Simulation summary

r2SCAN run on SnCu2In2 in C2/c finished: bulk modulus = 71 GPa
AM05 run on PdRb2H4 in I4/mmm finished: bulk modulus = 13 GPa
PBEsol run on GaIn2Sb3 in C2/m finished: bulk modulus = 46 GPa
PET-OMat-S (machine-learned potential) run on AlGaMgSe2Te2 in P1 finished: bulk modulus = 29 GPa
HSE06 run on Al4Rh2Ir in Cmmm finished: bulk modulus = 186 GPa
SevenNet-l3i5 (machine-learned potential) run on NiIrO4 in I4_1md finished: bulk modulus = 127 GPa
PBEsol run on ordered Sr2Al0.5Ga2.5 in Amm2 finished: bulk modulus = 39 GPa
r2SCAN run on VGeO4 in I41md finished: bulk modulus = 259 GPa
PBEsol run on HfNbCN in P4mm finished: bulk modulus = 291 GPa
MACE-MPA-0 (machine-learned potential) run on La4Zn4AlIn3 in Pm finished: bulk modulus = 54 GPa
PET-OMAD-S (machine-learned potential) run on In4Ag5 in P-1 (remark: doubtful) finished: bulk modulus = 73 GPa
SevenNet-0+D3(BJ) (machine-learned potential) run on In4AlAsSb4 in Imm2 finished: bulk modulus = 45 GPa
PBEsol run on PdPt2Ca3Sr in R3m finished: bulk modulus = 53 GPa
PBEsol run on IrFe5 in P4/mmm finished: bulk modulus = 206 GPa
PBEsol run on InAuPd3 in Cmcm finished: bulk modulus = 159 GPa
PBEsol run on ScNa2SbS4 in P2/m finished: bulk modulus = 51 GPa
r2SCAN run on ScK2SbTe4 in P2/m finished: bulk modulus = 31 GPa
r2SCAN run on Al3MgPd4 in Im-3m finished: bulk modulus = 155 GPa
PET-OMat-S (machine-learned potential) run on AuNiSr3 in C2/m finished: bulk modulus = 18 GPa
PBEsol run on Ag6Au2Sb in Immm finished: bulk modulus = 117 GPa
PBEsol run on Sc6Si2C in Fm-3m finished: bulk modulus = 90 GPa
PET-MAD-S 1.6 (machine-learned potential) run on ordered Si1.5Ge0.5C in Cmc2_1 finished: bulk modulus = 150 GPa
PET-OMAD-S (machine-learned potential) run on Rh4InSe8 in F-43m finished: bulk modulus = 60 GPa
PBEsol run on Ni5Pt2Fe3 in P4/mmm finished: bulk modulus = 228 GPa